Calculated properties

| Crystal | Space group | Case | Method | Remark | Result |
|---|---|---|---|---|---|
| VSe | P63/mmc | (10-10) surface, ending in Se over 2 V, from the bulk band edges | DFT (r2SCAN) | - | ionization potential (IP) 5.23 eV |
| BaGa₂Sb₂ | Pnma | (1 0 0) slab, outermost layer Ga, subsurface Ba, from the bulk band edges | r²SCAN+rVV10 | - | ionization potential (IP) 3.54 eV |
| Cu2ZrTe2Se | C2/m | (100) surface, ending in Cu over TeSe | DFT (r2SCAN) | - | surface energy γ 0.23 J m-2 |
| V₂O₅ | Pnma | Ti_V defect, 4c (0.07, 0.25, 0.11) | r²SCAN+rVV10 with HSE06 band edges | - | unpaired electron number in the q = +3 state 0.00; unpaired electron number in the q = +2 state 1; unpaired electron number in the q = +1 state 0.00; unpaired electron number in the q = -1 state 0.00 |
| In2O3 | Ia-3 | K migration by the interstitial mechanism, bixbyite, charge +1 | DFT (r2SCAN) | - | migration barrier in all three dimensions 1.91 eV |
| Ge₂P₂S₆ | Pc | V_S defect, Wyck. 2a, frac. coords. 0.97 0.23 0.55 | r²SCAN+rVV10 with HSE06 band edges | further charges may be stable | (−/2−) CTL above the VBM 2.51 eV; (−/2−) CTL below the CBM 0.38 eV |
| Ca₆In₂O | Fm3̄m | (1 1 0) slab, outermost layer 2 Ca, subsurface Ca₂In₂O | DFT (r2SCAN) | - | tensile surface stress τ averaged over in-plane directions 0.2 N/m |
| epsilon-W₂C | - | dilute O_C defect | DFT (r2SCAN) | with a chemical potential of -0.35 eV for the replaced atom | solution enthalpy referenced to the pure solute element -0.66 eV |
| K3Ta2AsS11 | Cc | (010) surface, ending in S over 2 K | DFT (r2SCAN) | - | tensile surface stress τ averaged over in-plane directions 0.1 N/m |
| Cu2CdSiTe2Se2 | Fmm2 | interstitial H, in the growth that favours it most | r²SCAN+rVV10 with HSE06 band edges | - | E_form at the VBM (q = +1) 1.25 eV; E_form at the VBM (q = -1) 2.26 eV |
| Y₇ScO₁₂ | C2/c | vacancy-mediated O self-diffusion, ion charge: -2, path: the easiest that leads in all three directions | r²SCAN on a learned potential's paths | - | energy barrier for 3D migration 1.10 eV |
| GaAlF₆ | R3̄ | (101̄4) slab, outermost layer 2 F, subsurface GaAlF₂ | DFT (r2SCAN) | - | surface energy γ 1.04 J m-2 |